First-principles data

Crystal; Symmetry; Case; Method; Remark; Shortest Fe–Te bond length, q = +1 [Å]; Distance of the Fe atom from the lattice site, charge +1 [Å]; Shortest Fe–Te bond length, q = 0 [Å]; Distance of the Fe atom from the lattice site, charge 0 [Å]; Shortest Fe–Te bond length, q = -1 [Å]; Distance of the Fe atom from the lattice site, charge -1 [Å]
2H-MoTe2; P63/mmc; Fe on Mo's site; DD-RSH-CAM; this charge state isn't settled; 2.69; 0.13; 2.72; 0.12; 2.70; 0.08